Simulation summary

PET-MAD-S 1.6 (machine-learned potential) predicts that NbTiSi (I4/mmm, No. 139) (on the lattice of HfTiSi) has a lowest ω$_{opt}$(Γ) (< 0 if imaginary) of 103.2 cm^-1.
r2SCAN gives barium oxide (BaO) (P6$_{3}$/mmc, No. 194) (at 4 GPa) a lowest ω$_{opt}$(Γ) (< 0 if imaginary) of 66.37 cm^-1.
PET-MAD-S 1.6+D3(BJ) (machine-learned potential) gives RbRhS$_{2}$ (R3m, No. 160) a lowest ω$_{opt}$(Γ) (< 0 if imaginary) of 86.30 cm^-1.
PBEsol gives PtCu$_{2}$ (Fm$\bar{3}$m, No. 225) a lowest ω$_{opt}$(Γ) (< 0 if imaginary) of 175.7 cm^-1.
HSE06 gives MgY$_{3}$S (Pm$\bar{3}$m, No. 221) a lowest ω$_{opt}$(Γ) (< 0 if imaginary) of 101.6 cm^-1.
r2SCAN gives Na$_{2}$LiRhCl$_{6}$ (R3, No. 146) (+1.6% uniaxial strain along [0001], other dimensions held) a lowest ω$_{opt}$(Γ) (< 0 if imaginary) of 67.14 cm^-1, a mean electronic dielectric constant ε$_{∞}$ of 2.911, a polarization-averaged long-wavelength refractive index of 1.706 and a signed birefringence (n$_{ε}$ − n$_{ω}$) of -0.123.
PBEsol predicts that Cs$_{2}$NaAsF$_{6}$ (Fm$\bar{3}$m, No. 225) has a lowest ω$_{opt}$(Γ) (< 0 if imaginary) of 71.42 cm^-1.
r2SCAN predicts that GeSiC (P3m1) (-2% uniaxial strain along [0001]) has a lowest ω$_{opt}$(Γ) (< 0 if imaginary) of 90.32 cm^-1.